According to r2SCAN+rVV10, a C atom (in C5HF6O2; bonded to 3 F and C; one of 2 alike) of reacted hexafluoroacetylacetone (enol) (split into C5HF6O2 (on Ti) and H (on O)) on bare (110) surface of rutile TiO₂ (coverage 0.87 per nm²) (remark: other products may be lower) has a minimum C–F bond length of 1.33 Å, a C-F bond length (max) of 1.35 Å, an interatomic distance between bonded C atoms of 1.54 Å and a z − z(top heavy atom of the adsorbate-free surface) of 2.5 Å.